Calculated properties

| Crystal | Space group | Case | Theory | Orientation-averaged phonon thermal conductivity at 300 K [W m-1 K-1] | 300 K lattice thermal conductivity (LTC) transverse to the c axis [W m-1 K-1] | Lattice thermal conductivity in the c direction at 300 K [W m-1 K-1] | Directionally averaged lattice thermal conductivity at 300 K without isotope scattering [W m-1 K-1] |
|---|---|---|---|---|---|---|---|
| AlGeO3 | P-31m, #162 | pressurized to 5 GPa | PET-MAD-S 1.6 (machine-learned potential) | 37.72 | 45.19 | 22.79 | 39.17 |